[RPBE] Mg at the Σ5 (001) twist grain boundary in fcc Rh, 1.38 solute atoms per nm² (remark: the same calculation in r2SCAN missed its lab check): segregation energy from its most stable site in bulk Rh (negative if bound) (most stable site) = -0.44 eV